First-principles data

orthorhombic Ir<sub>4</sub>La<sub>2</sub>Sb<sub>3</sub>Sc [C222], Cu on the Ir site (Cu<sub>Ir</sub>) (site 1 of 3), 1 in every 12 substituted by optB88-vdW → electronic density of states near the Fermi level (within about 0.4 eV) 0.611 states/eV per atom
rhombohedral In<sub>2</sub>NTi<sub>2</sub> [R-3m], neutral N self-interstitial (N<sub>i</sub>), 35-atom host supercell by DFT (PBEsol) → electronic density of states near the Fermi level (within about 0.4 eV) 0.489 states/eV per atom
rhombohedral IMo<sub>3</sub>S<sub>3</sub> [R-3], Te on the I site (Te<sub>I</sub>), 1 in every 4 substituted by DFT-LDA → electronic density of states near the Fermi level (within about 0.4 eV) 0.600 states/eV per atom
hexagonal AsMg<sub>2</sub>Ni<sub>3</sub> [P6<sub>3</sub>/mmc] by hybrid DFT (HSE06) → electronic density of states near the Fermi level (within about 0.4 eV) 0.371 states/eV per atom
body-centered cubic V, substitutional Ti atom (Ti<sub>V</sub>), doped with 12.5% titanium by r2SCAN-L → electronic density of states near the Fermi level (within about 0.4 eV) 1.771 states/eV per atom
omega-phase Ti, substitutional Li atom (Li<sub>Ti</sub>) (14-fold site), doped with 2.78% lithium by hybrid DFT (HSE06) → electronic density of states near the Fermi level (within about 0.4 eV) 0.636 states/eV per atom
hexagonal MoP<sub>3</sub>TaW [P-6m2] by DFT (r2SCAN) → electronic density of states near the Fermi level (within about 0.4 eV) 0.411 states/eV per atom
hexagonal P<sub>3</sub>Ti<sub>5</sub> [P6<sub>3</sub>/mcm], neutral P self-interstitial (P<sub>i</sub>), 32-atom host supercell by DFT (r2SCAN) → electronic density of states near the Fermi level (within about 0.4 eV) 0.658 states/eV per atom
tetragonal Cu<sub>3</sub>Pt [I4/mmm], Pd on the Cu site (Pd<sub>Cu</sub>) (site 2 of 2), 1 in every 24 substituted by mBEEF → electronic density of states near the Fermi level (within about 0.4 eV) 0.413 states/eV per atom
TaRu3 [C2/m] by hybrid DFT (HSE06) → electronic density of states near the Fermi level (within about 0.4 eV) 0.783 states/eV per atom
tetragonal AgTi<sub>2</sub> [I4/mmm], Pb on the Ag site (Pb<sub>Ag</sub>), 1 in every 9 substituted by rev-vdW-DF2 → electronic density of states near the Fermi level (within about 0.4 eV) 0.889 states/eV per atom
rhombohedral Mo<sub>2</sub>Ru<sub>5</sub> [R-3m], Au on the Ru site (Au<sub>Ru</sub>) (site 3 of 3), doped with 20% gold by v2-sregTM → electronic density of states near the Fermi level (within about 0.4 eV) 0.950 states/eV per atom
monoclinic Nb<sub>3</sub>VW<sub>3</sub> [Cm] by mBEEF → electronic density of states near the Fermi level (within about 0.4 eV) 0.826 states/eV per atom
ZrTi4 [C2/m], W substituting for Ti, 1 in 24 by DFT (PBEsol) → electronic density of states near the Fermi level (within about 0.4 eV) 1.523 states/eV per atom
Ti8C4O3 [C2/m], Ge substituting for C (site 3 of 3), 1 in 8 by N12 → electronic density of states near the Fermi level (within about 0.4 eV) 0.472 states/eV per atom
triclinic Sb<sub>2</sub>Se<sub>3</sub>Sn<sub>6</sub>Te [P-1], neutral Sn vacancy defect (Vac<sub>Sn</sub>) (next to 3 Sb and 3 Se), 36-atom host supercell by DFT (r2SCAN) (remark: doubtful: the cells may differ in a second way, such as a distortion that only some of them made, so their differences needn't come from the stated change) → electronic density of states near the Fermi level (within about 0.4 eV) 0.409 states/eV per atom
Ta2MoSe4Te2 [P3m1] by optB86b-vdW → electronic density of states near the Fermi level (within about 0.4 eV) 0.615 states/eV per atom
tetragonal Ge<sub>3</sub>SrZn<sub>4</sub> [P4/mmm] by DFT (r2SCAN) → electronic density of states near the Fermi level (within about 0.4 eV) 0.200 states/eV per atom
orthorhombic FeRu<sub>5</sub>Sc<sub>6</sub> [Immm], neutral Fe on the Ru site (Fe<sub>Ru</sub>) (site 3 of 3), 24-atom host supercell by DFT (r2SCAN) → electronic density of states near the Fermi level (within about 0.4 eV) 0.619 states/eV per atom, spin polarisation near the Fermi level -23.75 %, net spin magnetic moment per cell 7.173 μ_B, maximum spin magnetic moment on a single atom 2.764 μ_B
tetragonal AuNb<sub>3</sub> [P4/mmm], Ag on the Au site (Ag<sub>Au</sub>), 1 in every 8 substituted by HSEsol → electronic density of states near the Fermi level (within about 0.4 eV) 0.737 states/eV per atom
trigonal Au<sub>3</sub>Cu<sub>5</sub>Sn<sub>8</sub> [P3m1], neutral Au vacancy defect (Vac<sub>Au</sub>) (site 1 of 3), 48-atom host supercell by HISS → electronic density of states near the Fermi level (within about 0.4 eV) 0.288 states/eV per atom
tetragonal AlAsGaP [I-4m2] by DFT (PBEsol) → electronic density of states near the Fermi level (within about 0.4 eV) 0.445 states/eV per atom, G<sub>Hill</sub> 22.84 GPa, Hill-averaged Young's modulus 63.35 GPa, Hill-averaged Poisson ratio 0.387, v<sub>L</sub> (polycrystal) 5.056 km s⁻¹, transverse sound velocity v<sub>t</sub> of the polycrystalline aggregate 2.172 km s⁻¹
CCr<sub>2</sub>Ga MAX phase, Zr on the Ga site (Zr<sub>Ga</sub>), doped with 25% zirconium by DFT-LDA → electronic density of states near the Fermi level (within about 0.4 eV) 0.886 states/eV per atom
tetragonal Au<sub>3</sub>Ba<sub>2</sub>BiSn<sub>4</sub> [P-4m2], neutral Ba self-interstitial (Ba<sub>i</sub>), 30-atom host supercell by DFT (PBEsol) → electronic density of states near the Fermi level (within about 0.4 eV) 0.400 states/eV per atom